amorphous InGaZnO₄ with a low mass density of 5.53 g cm⁻³, O atom (bonded to 3 Ga; 3.58 Å from the defect) at interstitial H (charge -1; as H on metal; nearest metals Zn at 1.6 Å, Zn at 1.7 Å, In at 3.2 Å, In at 3.4 Å and Zn at 3.4 Å)
functional: LAK on r2SCAN geometries
remark: such values missed their lab check; a learned potential made the glass; usually not the lowest form at this charge
¹⁷O quadrupole coupling constant (C_Q): 5.23 MHz